Simulation summary

Crystal & System & Theory & Remark & Mean length of the stretching bonds [Å] \\
\hline
(001) face of silicon (2×1 structure, rest of the surface covered with H) & band of the symmetric Si-H stretch of SiH2 bonded to Ge and Si (one mode per cell) at the reacting site after the step Si2H6(g) → Si2H5* + H* (at the two atoms of one dimer (bare Si and bare Ge)), computational cell 2.4 nm² in area & rev-vdW-DF2 & the product may have lower forms & 1.501 \\
amorphous SiO$_{2}$ slab bearing 4.1 OH per square nanometer of surface & band of the antisymmetric C-H stretch of CH3 bonded to Si (4 modes per cell) at the reacting site after the step O-H* + SiMe3(NMe2) → O-SiMe2(NMe2)* + CH4, computational cell 1.5 nm² in area & DFT (PBEsol) & one small patch, and a learned potential made the glass; the product may have lower forms & 1.104 \\